DFT results

SiH₃N(CH₃)₂(ads) → SiH₂N(CH₃)₂(ads) + H(ads) on CoSi₂(111) (Si termination, Co precoverage 5.4 nm⁻²), supercell area of 1.12 nm² / harmonic transition-state theory on rev-vdW-DF2 (remark: this method missed its lab check on clean surfaces' barriers; no saddle was found on the path; may be too fast, as any rise to the separated fragments isn't counted) / log10 of the reaction probability per incident gas molecule at 300 °C 0.0